Formula	Symmetry	System	Functional	Remark	Result
triclinic C4H8N10O8	P-1, No. 2	-	r2SCAN+rVV10	doubtful	direction-averaged hole mass m_h (harmonic mean) 6.694 m₀
hexagonal nitrogen	P63/mmc, No. 194	-1% biaxial strain in the (0001) plane	rev-vdW-DF2	doubtful	direction-averaged hole mass m_h (harmonic mean) 3.404 m₀
double perovskite YBa2SbO6	Fm-3m, No. 225	+4.5% shear strain between [110] and [001]	DFT (PBEsol)	-	direction-averaged hole mass m_h (harmonic mean) 1.349 m₀; energy relative to the unstrained structure 6.947 meV per atom; shear stress 3.343 GPa
tetragonal AlKSe2	I4/mcm, No. 140	+2.4% biaxial strain in the (001) plane, other dimensions held	revTPSS	doubtful	direction-averaged hole mass m_h (harmonic mean) 1.273 m₀
anti-K2NiF4-type Bi2Ca4O	-	-	r2SCAN meta-GGA	-	direction-averaged hole mass m_h (harmonic mean) 0.230 m₀
rhombohedral GeHfO3	R3m, No. 160	-	r2SCAN-L	-	direction-averaged hole mass m_h (harmonic mean) 1.534 m₀
trigonal RhBaO6I	P312, No. 149	at 15 GPa	TASK	doubtful	direction-averaged hole mass m_h (harmonic mean) 4.143 m₀
orthorhombic NbAu3S2Se2	Cmm2, No. 35	-	DFT (PBEsol)	-	direction-averaged hole mass m_h (harmonic mean) 0.439 m₀; Voigt–Reuss–Hill shear modulus 20.48 GPa; E_Hill 52.42 GPa; Voigt-Reuss-Hill Poisson ratio ν_VRH 0.280; speed of sound (longitudinal, polycrystalline) 3.032 km/s
monoclinic C9H9ClO3	P21, No. 4	at 1 GPa	rVV10	-	direction-averaged hole mass m_h (harmonic mean) 2.215 m₀
rhombohedral HfZnO3	R3c, No. 161	-	mTASK	doubtful	direction-averaged hole mass m_h (harmonic mean) 3.107 m₀
tetragonal Ga2BeTe4	I-4, No. 82	-1% biaxial strain in the (001) plane	DFT (PBEsol)	-	direction-averaged hole mass m_h (harmonic mean) 0.212 m₀; energy relative to the unstrained structure 1.445 meV per atom; mean in-plane stress σ_∥ (positive = tensile) -0.747 GPa
monoclinic Ga6PAs5	C2, No. 5	+3% uniaxial strain along [100], other dimensions held	r2SCAN meta-GGA	-	direction-averaged hole mass m_h (harmonic mean) 0.147 m₀; energy relative to the unstrained structure 8.287 meV per atom; uniaxial normal stress (compression negative) 3.870 GPa
tetragonal CrLi3O8	I-42m, No. 121	-	PBEsol+SOC	doubtful	direction-averaged hole mass m_h (harmonic mean) 2.510 m₀
trigonal MnTiHfSr3O9	P3m1, No. 156	on the lattice of Ba3HfTiMnO9	r2SCAN meta-GGA	-	direction-averaged hole mass m_h (harmonic mean) 1.286 m₀; largest local spin magnetic moment μ_spin 2.836 μB
Mg2CdHgTe4	I-4	-3% biaxial strain in the (001) plane	r2SCAN meta-GGA	-	direction-averaged hole mass m_h (harmonic mean) 0.308 m₀; energy relative to the unstrained structure 8.160 meV per atom; mean in-plane stress σ_∥ (positive = tensile) -1.275 GPa
Al2PSb	I-42d	-	r2SCAN meta-GGA	-	direction-averaged hole mass m_h (harmonic mean) 0.336 m₀
tetragonal MoRb2OCl5	I4mm, No. 107	-1% biaxial strain in the (110) plane	DFT (PBEsol)	doubtful	direction-averaged hole mass m_h (harmonic mean) 2.154 m₀
monoclinic C4H7I2NSe2	Cc, No. 9	-	DFT (PBEsol)	doubtful	direction-averaged hole mass m_h (harmonic mean) 4.042 m₀
trigonal MgCd2Se2Te	P3m1, No. 156	-	WC	-	direction-averaged hole mass m_h (harmonic mean) 0.278 m₀
C5H6N2O5	P-1	at 1 GPa	r2SCAN+D3(BJ)	-	direction-averaged hole mass m_h (harmonic mean) 2.054 m₀
monoclinic CaSi2O5	-	-	mBJ	doubtful	direction-averaged hole mass m_h (harmonic mean) 3.056 m₀
orthorhombic Ag3ClI2	Imm2, No. 44	-	DFT (PBEsol)	-	direction-averaged hole mass m_h (harmonic mean) 0.460 m₀; Voigt–Reuss–Hill shear modulus 5.03 GPa; E_Hill 14.39 GPa; Voigt-Reuss-Hill Poisson ratio ν_VRH 0.431; speed of sound (longitudinal, polycrystalline) 2.743 km/s
tetragonal digallium pentatelluride	I4/m, No. 87	-	MS-PBEl	-	direction-averaged hole mass m_h (harmonic mean) 0.477 m₀
tetragonal ZrAg2MgSe4	I-4, No. 82	+3.6% biaxial strain in the (001) plane, other dimensions held	DFT (PBEsol)	-	direction-averaged hole mass m_h (harmonic mean) 1.048 m₀; energy relative to the unstrained structure 21.22 meV per atom; mean in-plane stress σ_∥ (positive = tensile) 3.283 GPa
orthorhombic ordered Cs2AuAs0.5P0.5	Amm2, No. 38	-	r2SCAN meta-GGA	-	direction-averaged hole mass m_h (harmonic mean) 0.896 m₀
rhombohedral La2GeCl2	R-3m, No. 166	-	r2SCAN+D3(BJ)	-	direction-averaged hole mass m_h (harmonic mean) 0.879 m₀
PbSrPBr	R3m	+1% uniaxial strain along [1-100]	r2SCAN meta-GGA	-	direction-averaged hole mass m_h (harmonic mean) 0.836 m₀
monoclinic HfBa2Se4	P21/m, No. 11	+1.12% shear strain between [100] and [010]	r2SCAN meta-GGA	doubtful	direction-averaged hole mass m_h (harmonic mean) 1.386 m₀
trigonal ordered CaCd0.5Zn0.5OS	P3m1, No. 156	-	LDA+U	-	direction-averaged hole mass m_h (harmonic mean) 0.582 m₀
monoclinic indium germanate	C2/m, No. 12	at 9 GPa	GLLB-SC	-	direction-averaged hole mass m_h (harmonic mean) 2.090 m₀
orthorhombic KAsHf2O6	Amm2, No. 38	-	GLLB-SC	doubtful	direction-averaged hole mass m_h (harmonic mean) 2.587 m₀
monoclinic Al2Cd3P4	C2/c, No. 15	-	r2SCAN meta-GGA	-	direction-averaged hole mass m_h (harmonic mean) 0.293 m₀; Voigt–Reuss–Hill shear modulus 28.54 GPa; E_Hill 72.11 GPa; Voigt-Reuss-Hill Poisson ratio ν_VRH 0.264; speed of sound (longitudinal, polycrystalline) 4.535 km/s